Nb₉O₂₁(PO₄) [I4̄], C replacing O (CO), site 8g at 0.05 0.12 -0.0; DD-RSH-CAM (remark: further charges may be stable; By its imaginary polar vibration the perfect crystal would distort at 0 K, and these numbers are for the undistorted form); charge-state transition level (4+/+) referenced to the VBM: 3.89 eV; charge-state transition level (4+/+) under the CBM: 0.90 eV; charge-state transition level (+/2−) referenced to the VBM: 4.02 eV; charge-state transition level (+/2−) under the CBM: 0.76 eV
vacancy-ordered double perovskite Rb2ZrCl6 [Fm-3m], (110) surface, ending in half a plane of Cl over Rb2ZrCl2, from the bulk band edges; HSE; electron affinity: 3.39 eV